Calculated properties

rock-salt YSb (space group Fm-3m) by revTPSS -> N(E) within ~0.2 eV of E_F 0.145 states/eV per atom, Hill shear modulus 37.58 GPa, Hill-averaged Young's modulus 93.90 GPa, elastic stiffness c11 159.0 GPa, elastic stiffness c12 14.12 GPa, elastic stiffness c44 23.44 GPa